Simulation summary

When InMgBi (space group F-43m) (at 3 GPa) is calculated with HSE06 hybrid DFT, the lowest optical phonon at the zone centre (negative if imaginary) is 104.8 cm⁻¹. We ran rVV10 on monoclinic ScLuCF2 (space group C2/m, no. 12) (remark: doubtful) and found that its hole mass (harmonic mean over directions) is 0.848 m_e.